Calculated properties

At the HSE06 level, the point defect Fe_Al in Al8 Cu3 Ru1 in Pm3̄m (substitution level 1/32) shows a ΔE_sub of 1.4 eV.
At the PBEsol level, the (100) surface of D022 VAl3 in I4/mmm (3.7 Å film) shows a surface energy per unit area of 2.1 J m-2.
At the PBEsol level, Fe3 Ir8 in C2/m shows a compression modulus of 298 GPa.
At the r²SCAN+D3(BJ) level, the point defect V_Sn[0] in Cd1 K2 Sn1 in Cmcm (calculated in a cell of 32 atoms) (remark: doubtful: the moment doesn't fit the electron count, so bands are partly filled on this k-mesh) shows a net magnetic moment of the simulation cell (spin only) of 0.750 Bohr magnetons and a largest atomic spin magnetic moment of 0.049 Bohr magnetons.
According to PET-MAD-S 1.6 (machine-learned potential), Cs1 In9 Rb2 in I4̄m2 has a compression modulus of 26 GPa.
According to PBEsol+D3(BJ), a (112̄0)-oriented Cd4 Na1 P3 surface in R3̄m (10.8 Å slab) has a computed min. direct gap of 0.158 eV.
At the r²SCAN+D3(BJ) level, the point defect Cl_Se (site 1 of 3) in α-As₂Se₃ (substitution level 1/24) shows a cell parameter a of 4.331 Å, a unit cell dimension b of 9.930 Å, a c-axis lattice parameter of 12.81 Å, a doped-site bond distance d_avg, averaged over the 2 nearest neighbours of 2.673 Å and a volume change per atom of -0.251 %.
According to rev-vdW-DF2, Ag2 Ca3 Pd7 in C2/m has a D(E) averaged from about 0.4 eV below to about 0.4 eV above EF of 0.477 states/eV per atom.
According to r²SCAN+rVV10, a (110)-oriented full-Heusler HfNi₂Sn surface in Fm3̄m (11.0 Å slab) has a D(E) averaged from about 0.2 eV below to about 0.2 eV above EF of 0.685 states/eV per atom.
At the HSE06 level, a (001)-oriented Ag4 O4 Si1 surface in P4₂/n (4.6 Å slab) shows an avg. NN distance rNN of 1.860 Å, a separation of the film's two opposite outermost atomic planes of 4.014 Å and a shortest interatomic contact of 1.607 Å.
At the PET-OMat-S (machine-learned potential) level, the point defect V_In[0] (site 3 of 4) in Ag4 Eu1 In8 in C2/m (26-atom cell, chemical potentials of the pure elements) shows a formation energy of 0.1 eV.
At the HSE06 level, Ac1 N4 P1 Zn2 in I4̄2m shows a computed widest gap in the density of states around EF of 2.723 eV and a computed E_LUMO − E_HOMO of 2.723 eV.